Computed values

gaseous InMe2(OCH2CF3), name: dimethyl(2,2,2-trifluoroethoxo)indium by G0W0@ωB97X-D3(BJ)//ωB97X-D3(BJ) -> BE of occupied level 1 (levels counted from the highest, degeneracies grouped) 9.8 eV
gaseous nPrCOOH, name: butyric acid by G0W0@ωB97X-D3(BJ)//ωB97X-D3(BJ) -> BE of occupied level 1 (levels counted from the highest, degeneracies grouped) 10.9 eV, BE of occupied level 2 (levels counted from the highest, degeneracies grouped) 12.1 eV, BE of occupied level 3 (levels counted from the highest, degeneracies grouped) 12.5 eV, BE of occupied level 4 (levels counted from the highest, degeneracies grouped) 12.6 eV, BE of occupied level 5 (levels counted from the highest, degeneracies grouped) 14.1 eV, BE of occupied level 6 (levels counted from the highest, degeneracies grouped) 14.3 eV
gaseous WCl2(OH), name: dichloro(hydroxo)tungsten by G0W0@ωB97X-D3(BJ)//ωB97X-D3(BJ) (remark: not checked against measurements) -> BE of occupied level 1 (levels counted from the highest, degeneracies grouped) 8.3 eV, BE of occupied level 2 (levels counted from the highest, degeneracies grouped) 8.4 eV, BE of occupied level 3 (levels counted from the highest, degeneracies grouped) 9.4 eV, BE of occupied level 4 (levels counted from the highest, degeneracies grouped) 11.9 eV, BE of occupied level 5 (levels counted from the highest, degeneracies grouped) 12.1 eV, BE of occupied level 6 (levels counted from the highest, degeneracies grouped) 12.4 eV
gaseous MoH2, name: molybdenum dihydride by G0W0@ωB97X-D3(BJ)//ωB97X-D3(BJ) (remark: not checked against measurements) -> BE of occupied level 1 (levels counted from the highest, degeneracies grouped) 8.3 eV, BE of occupied level 2 (levels counted from the highest, degeneracies grouped) 8.9 eV, BE of occupied level 3 (levels counted from the highest, degeneracies grouped) 10.3 eV, BE of occupied level 4 (levels counted from the highest, degeneracies grouped) 10.7 eV, BE of occupied level 5 (levels counted from the highest, degeneracies grouped) 10.9 eV, BE of occupied level 6 (levels counted from the highest, degeneracies grouped) 11.2 eV
gaseous Al(NEtMe)2, name: bis(ethylmethylamido)aluminium by G0W0@ωB97X-D3(BJ)//ωB97X-D3(BJ) (remark: not checked against measurements) -> BE of occupied level 1 (levels counted from the highest, degeneracies grouped) 7.5 eV, BE of occupied level 2 (levels counted from the highest, degeneracies grouped) 8.2 eV, BE of occupied level 3 (levels counted from the highest, degeneracies grouped) 8.7 eV, BE of occupied level 4 (levels counted from the highest, degeneracies grouped) 11.3 eV, BE of occupied level 5 (levels counted from the highest, degeneracies grouped) 12.0 eV, BE of occupied level 6 (levels counted from the highest, degeneracies grouped) 12.4 eV
gaseous BEtCl2, name: dichloro(ethyl)borane by G0W0@ωB97X-D3(BJ)//ωB97X-D3(BJ) -> BE of occupied level 1 (levels counted from the highest, degeneracies grouped) 11.6 eV, BE of occupied level 2 (levels counted from the highest, degeneracies grouped) 12.1 eV, BE of occupied level 3 (levels counted from the highest, degeneracies grouped) 12.8 eV, BE of occupied level 4 (levels counted from the highest, degeneracies grouped) 13.0 eV, BE of occupied level 5 (levels counted from the highest, degeneracies grouped) 13.5 eV, BE of occupied level 6 (levels counted from the highest, degeneracies grouped) 13.5 eV
gaseous C6H5F, name: fluorobenzene by G0W0@ωB97X-D3(BJ)//ωB97X-D3(BJ) -> BE of occupied level 1 (levels counted from the highest, degeneracies grouped) 9.3 eV, BE of occupied level 2 (levels counted from the highest, degeneracies grouped) 9.7 eV, BE of occupied level 3 (levels counted from the highest, degeneracies grouped) 12.6 eV, BE of occupied level 4 (levels counted from the highest, degeneracies grouped) 12.8 eV, BE of occupied level 5 (levels counted from the highest, degeneracies grouped) 13.3 eV, BE of occupied level 6 (levels counted from the highest, degeneracies grouped) 14.3 eV
gaseous Ir(C5Me5)(CO)2, name: dicarbonyl(pentamethylcyclopentadienyl)iridium by G0W0@ωB97X-D3(BJ)//ωB97X-D3(BJ) (remark: not checked against measurements) -> BE of occupied level 1 (levels counted from the highest, degeneracies grouped) 6.9 eV, BE of occupied level 2 (levels counted from the highest, degeneracies grouped) 8.0 eV, BE of occupied level 3 (levels counted from the highest, degeneracies grouped) 8.9 eV, BE of occupied level 4 (levels counted from the highest, degeneracies grouped) 9.1 eV, BE of occupied level 5 (levels counted from the highest, degeneracies grouped) 9.7 eV, BE of occupied level 6 (levels counted from the highest, degeneracies grouped) 10.0 eV
gaseous WOCl4, name: tetrachlorooxotungsten by G0W0@ωB97X-D3(BJ)//ωB97X-D3(BJ) (remark: not checked against measurements) -> BE of occupied level 1 (levels counted from the highest, degeneracies grouped) 11.2 eV, BE of occupied level 2 (levels counted from the highest, degeneracies grouped) 11.9 eV, BE of occupied level 3 (levels counted from the highest, degeneracies grouped) 12.3 eV, BE of occupied level 4 (levels counted from the highest, degeneracies grouped) 13.1 eV, BE of occupied level 5 (levels counted from the highest, degeneracies grouped) 13.6 eV, BE of occupied level 6 (levels counted from the highest, degeneracies grouped) 14.5 eV
gaseous SnF2Br, name: bromodifluorotin by G0W0@ωB97X-D3(BJ)//ωB97X-D3(BJ) (remark: not checked against measurements) -> BE of occupied level 1 (levels counted from the highest, degeneracies grouped) 10.4 eV, BE of occupied level 2 (levels counted from the highest, degeneracies grouped) 11.7 eV, BE of occupied level 3 (levels counted from the highest, degeneracies grouped) 11.9 eV, BE of occupied level 4 (levels counted from the highest, degeneracies grouped) 13.3 eV, BE of occupied level 5 (levels counted from the highest, degeneracies grouped) 13.9 eV, BE of occupied level 6 (levels counted from the highest, degeneracies grouped) 14.5 eV
gaseous Re(NMe2), name: (dimethylamido)rhenium by G0W0@ωB97X-D3(BJ)//ωB97X-D3(BJ) (remark: not checked against measurements) -> BE of occupied level 1 (levels counted from the highest, degeneracies grouped) 6.4 eV, BE of occupied level 2 (levels counted from the highest, degeneracies grouped) 7.0 eV, BE of occupied level 3 (levels counted from the highest, degeneracies grouped) 8.4 eV, BE of occupied level 4 (levels counted from the highest, degeneracies grouped) 8.9 eV, BE of occupied level 5 (levels counted from the highest, degeneracies grouped) 9.0 eV, BE of occupied level 6 (levels counted from the highest, degeneracies grouped) 10.5 eV
gaseous SiF(NCO), name: fluoro(isocyanato)silicon by G0W0@ωB97X-D3(BJ)//ωB97X-D3(BJ) -> BE of occupied level 1 (levels counted from the highest, degeneracies grouped) 10.4 eV, BE of occupied level 2 (levels counted from the highest, degeneracies grouped) 12.1 eV, BE of occupied level 3 (levels counted from the highest, degeneracies grouped) 12.6 eV, BE of occupied level 4 (levels counted from the highest, degeneracies grouped) 15.9 eV, BE of occupied level 5 (levels counted from the highest, degeneracies grouped) 16.6 eV, BE of occupied level 6 (levels counted from the highest, degeneracies grouped) 16.6 eV